Simulation summary

At the DFT (LDA) level, a thin (110)-oriented layer of Ge1 Si1 W1 (about 9 Å thick, with Pt for the outermost Ge) shows a N(E) within ~0.2 eV of E_F of 0.635 states/eV per atom.